DFT results

Formula, Case, Functional, Remark, "Specific resistance, ↑ spin channel only [fΩ m²]", AR_↓ [fΩ m²]
manganese at the Σ19 (331)[1-10] symmetric tilt grain boundary in fcc copper, "substituting for Cu, 0.9 solute atoms per nm²", r2SCAN + Landauer transport, this method missed its lab check on pure metals' clean boundaries; the functionals differ widely on the added resistance; what a magnetic solute adds depends strongly on the functional; may not be converged, 0.502, 0.597
Mn substituting for Cu at the Σ5 (310)[001] symmetric tilt grain boundary in θ-CuAl2, 2.2 solute atoms per nm², LDA + Landauer transport, the same calculation in r2SCAN missed its lab check on pure metals' clean boundaries; may include another fault beside the boundary; the solute hardly binds there; the solute's site lies off the boundary plane; the functionals differ widely on the added resistance; what a magnetic solute adds depends strongly on the functional; the functionals differ on the solute's moment; may not be converged, 1.39, 1.96